Calculations on Ta₂Se₉ (#15) with r2SCAN+rVV10 yield an energy above hull (E_hull) of 31 meV per atom, a cohesive energy (E_coh) of 4.25 eV/atom, a calculated density of 6.28 g/cm3 and a formation energy with SOC of -0.518 eV/atom.
Calculations on La₃Ag₅ (#43) with r²SCAN yield a V/N of 25.8 A^3/atom.
Calculations on Fe₂Ni₈Al (#12) with r²SCAN yield a slope of ln(magnetic moment) vs. ln(volume) of 0.76 and a bulk modulus of 199 GPa.
Calculations on Sr2Ag4InGe3 (P-4m2) with r²SCAN yield a principal EFG component Vzz at the Sr site of 2.38 ×10²¹ V/m², a quadrupole asymmetry parameter for strontium of 0.51, a Sr quadrupolar coupling constant CQ (absolute value) of 17.6 MHz, a maximum strontium nuclear quadrupole resonance (NQR) frequency of 2.86 MHz, a principal EFG component Vzz at the In site of -9.21 ×10²¹ V/m² and a quadrupole asymmetry parameter for indium of 0.00.